Computed values

Formula & Space group & Theory & Remark & Alloy formation enthalpy from the P4mm parent compounds CdPbO2 and MgPbO2 [meV/atom] \\
\hline
MgCd2Pb3O6 & Imm2, orthorhombic & r²SCAN+rVV10 & doubtful: the cell and its end members may not have kept one structure & 19.88 \\
ordered Mg0.5Cd0.5PbO2 & I4mm, tetragonal & LDA & doubtful: it includes the strain energy of another functional's geometry & 37.62 \\